First-principles data

We ran r²SCAN on a (101) slab of orthorhombic Pb4La5 (space group Pnma) (remark: perhaps lowered by a distortion) and found that its surface energy γ is 0.81 J m⁻².